Computed values

Calculations on Ti(NMe2)4 adsorbed on W(110), with half a layer of O in threefold hollows (2×1) (molecularly adsorbed at 0.88 per nm²) with r2SCAN+rVV10 (remark: at best metastable, as a reacted form is lower in r2SCAN+rVV10) yield a d_min(Ti_ads-O_surf) of 2.07 Å, a d_min(N_ads-W_surf) of 2.35 Å, a largest Ti-N bond length change, adsorbed minus free molecule of 0.323 Å, a largest C-N bond length change, adsorbed minus free molecule of 0.033 Å and a largest C-H bond length change, adsorbed minus free molecule of -0.012 Å.